Calculated properties

clean TiC(100) surface, butanethiol adsorbed, in-plane cell area 1.21 nm²; transition-state theory on rev-vdW-DF2//r2SCAN+rVV10 (remark: not checked against measurements); Arrhenius activation energy for molecular desorption (250 °C): 0.85 eV; log10 of the molecular desorption rate constant in s⁻¹ at 150 °C: 7.3; log10 of the molecular desorption rate constant in s⁻¹ at 250 °C: 9.3; log10 of the molecular desorption rate constant in s⁻¹ at 350 °C: 10.6; log10 of the molecular desorption rate constant in s⁻¹ at 450 °C: 11.5
W(110) (clean surface), tetrakis(dimethylamido)zirconium adsorbed on a full inhibitor layer of aniline (bound by aniline → C6H6N* + ½ H2; 2.0 per nm²), in-plane cell area 1.48 nm²; transition-state theory on optB88-vdW//r2SCAN+rVV10 (remark: not checked against measurements; its electronic state is in doubt; with estimated vibrations); Arrhenius activation energy for molecular desorption (250 °C): 1.02 eV; log10 of the molecular desorption rate constant in s⁻¹ at 150 °C: 6.8; log10 of the molecular desorption rate constant in s⁻¹ at 250 °C: 9.2; log10 of the molecular desorption rate constant in s⁻¹ at 350 °C: 10.7
Mo(110) (clean surface), MoO2Cl2 adsorbed on a full inhibitor layer of pivalic acid (bound by tBuCOOH → C5H9O* + O* + ½ H2; 2.6 per nm²), less one molecule per cell,, in-plane cell area 1.54 nm²; transition-state theory on rev-vdW-DF2//r2SCAN+rVV10 (remark: not checked against measurements; with estimated vibrations); Arrhenius activation energy for molecular desorption (400 °C): 3.67 eV; log10 of the molecular desorption rate constant in s⁻¹ at 250 °C: -17.2; log10 of the molecular desorption rate constant in s⁻¹ at 400 °C: -9.3; log10 of the molecular desorption rate constant in s⁻¹ at 550 °C: -4.3
amorphous HfO2 with 6.7 OH per nm², tetrakis(tert-butoxo)hafnium adsorbed on a full inhibitor layer of (dimethylamino)trimethylsilane (bound by SiMe3(NMe2) + H* → SiC3H9* + C2H7N; 2.5 per nm²), 1.19 nm² cell; transition-state theory on ωB97M-V//r2SCAN+rVV10 (remark: not checked against measurements; crowded by its periodic images; one patch of a glass that a learned potential made; with estimated vibrations); Arrhenius activation energy for molecular desorption (250 °C): 1.03 eV; log10 of the molecular desorption rate constant in s⁻¹ at 150 °C: 8.5; log10 of the molecular desorption rate constant in s⁻¹ at 250 °C: 10.9; log10 of the molecular desorption rate constant in s⁻¹ at 350 °C: 12.5